| Formula | Space group | Method | Result |
|---|---|---|---|
| Cu2LiY3 | P4/mmm | r²SCAN | density of states within about 0.2 eV of the Fermi level 0.658 states/eV per atom; Drude plasma energy (mean over directions) 4.148 eV; Drude plasma energy (in the basal plane) 4.432 eV; Drude plasma energy (along c) 3.513 eV; resistivity times mean free path, ρλ (mean over directions) 13.85 10⁻¹⁶ Ω m²; resistivity times mean free path, ρλ (in the basal plane) 12.37 10⁻¹⁶ Ω m² |
| Zn2Mg2SO3 | Cm | r²SCAN | mean electronic relative permittivity 3.986; long-wavelength refractive index (mean over directions) 1.996 |